DFT results

Crystal, Symmetry, Case, Functional, Remark, Result
wurtzite GaN, -, "pair made of boron replacing gallium and beryllium replacing gallium, μ_tot(q = 0) = 1 μB, μ_tot(q = -1) = 0 μB", HISS + one-dimensional multiphonon theory with HSE06 coupling, "the pair isn't bound at some charges; from an extrapolated curve; other routes probably dominate; such values missed their lab check badly, and real capture can be far faster", "hole trapping cross-section at 300 K, direct multiphonon mechanism, trap charge -1 before capture 9.5e-15 cm²"
monoclinic Ga2O3, -, "pair made of aluminum replacing gallium and an oxygen monovacancy, O site: 3-fold Ga coordination, mean distance 1.91 Å, Ga site: 6-fold O coordination, mean distance 2.00 Å, net moment 1 μB (q = +1) and 0 μB (q = 0), metastable geometry for q = 0", HISS + one-dimensional multiphonon theory with HSE06 coupling, "one charge is never the lowest (negative U); the pair isn't bound at some charges; one vibration describes it poorly; the host also self-traps holes; such values missed their lab check badly, and real capture can be far faster", "hole trapping cross-section at 300 K, direct multiphonon mechanism, trap charge 0 before capture 3.9e-19 cm²"
theta-Al2O3, C2/m, "N on O's site, on the O site with 3 Al neighbours at a mean 1.79 Å, net spin 0 μB at charge +1 and 1 μB at charge 0", HISS + one-dimensional multiphonon theory with HSE06 coupling, "a lower electronic state was found; near or past the s-wave limit, so it only shows fast capture; such values missed their lab check badly, and real capture can be far faster", "hole trapping cross-section at 300 K, direct multiphonon mechanism, trap charge 0 before capture 2.7e-15 cm²"
monoclinic ZrO2, P21/c, "arsenic replacing zirconium, μ_tot(q = 0) = 1 μB, μ_tot(q = -1) = 0 μB", HISS + one-dimensional multiphonon theory with HSE06 coupling, "one charge is never the lowest (negative U); the host also self-traps holes; other routes probably dominate; such values missed their lab check badly, and real capture can be far faster", "hole trapping cross-section at 300 K, direct multiphonon mechanism, trap charge -1 before capture 9.8e-18 cm²"
zinc-blende GaAs, -, "gallium on the arsenic site, μ_tot(q = +1) = 3 μB, μ_tot(q = 0) = 2 μB", r2SCAN + one-dimensional multiphonon theory with HSE06 coupling, "the spin is unsure; one charge would lose its carrier to a band; such values missed their lab check badly, and real capture can be far faster", "hole trapping cross-section at 300 K, direct multiphonon mechanism, trap charge 0 before capture 1.5e-16 cm²"
periclase (MgO), -, "oxygen interstitial, μ_tot(q = +1) = 1 μB, μ_tot(q = 0) = 0 μB", HISS + one-dimensional multiphonon theory with HSE06 coupling, "the carrier changes its orbital on the way; from an extrapolated curve; other routes probably dominate; such values missed their lab check badly, and real capture can be far faster", "hole trapping cross-section at 300 K, direct multiphonon mechanism, trap charge 0 before capture 1.4e-17 cm²"
zinc-blende InP, -, "indium on the phosphorus site, μ_tot(q = +2) = 2 μB, μ_tot(q = +1) = 3 μB", DD-r2SCAN + one-dimensional multiphonon theory with HSE06 coupling, "the spin is unsure; such values missed their lab check badly, and real capture can be far faster", "hole trapping cross-section at 300 K, direct multiphonon mechanism, trap charge +1 before capture 4.6e-15 cm²"
sphalerite ZnSe, -, "lead replacing zinc, μ_tot(q = +1) = 1 μB, μ_tot(q = 0) = 0 μB", r2SCAN + one-dimensional multiphonon theory with HSE06 coupling, "other routes probably dominate; such values missed their lab check badly, and real capture can be far faster", "hole trapping cross-section at 300 K, direct multiphonon mechanism, trap charge 0 before capture 2.8e-19 cm²"
quartz (SiO2), P3221, "pair made of carbon replacing oxygen and phosphorus replacing silicon, μ_tot(q = +1) = 2 μB, μ_tot(q = 0) = 1 μB", r2SCAN + one-dimensional multiphonon theory with HSE06 coupling, "such values missed their lab check badly, and real capture can be far faster", "hole trapping cross-section at 300 K, direct multiphonon mechanism, trap charge 0 before capture 2e-17 cm²"
C, Fd-3m, "S on C's site next to interstitial H, net spin 0 μB at charge +1 and 1 μB at charge 0", r2SCAN + one-dimensional multiphonon theory with HSE06 coupling, "the carrier changes its orbital on the way; from an extrapolated curve; other routes probably dominate; such values missed their lab check badly, and real capture can be far faster", "direct nonradiative multiphonon electron capture cross section at T = 300 K, initial charge state +1 6.1e-16 cm²"
wurtzite AlN, -, "oxygen replacing nitrogen, μ_tot(q = +1) = 0 μB, μ_tot(q = 0) = 1 μB", HISS + one-dimensional multiphonon theory with HSE06 coupling, "one charge is never the lowest (negative U); from an extrapolated curve; near or past the s-wave limit, so it only shows fast capture; such values missed their lab check badly, and real capture can be far faster", "direct nonradiative multiphonon electron capture cross section at T = 300 K, initial charge state +1 1.2e-13 cm²"
bixbyite In2O3, Ia-3, "pair made of tin replacing indium and an oxygen monovacancy, In site, CN = 6 (O), d_avg = 2.19 Å, M = 1 μB (q = +2), 0 μB (q = +1)", r2SCAN + one-dimensional multiphonon theory with HSE06 coupling, "one charge is never the lowest (negative U); the pair isn't bound at some charges; the host also self-traps holes; other routes probably dominate; the repulsion is overstated; such values missed their lab check badly, and real capture can be far faster", "hole trapping cross-section at 300 K, direct multiphonon mechanism, trap charge +1 before capture 2.3e-24 cm²"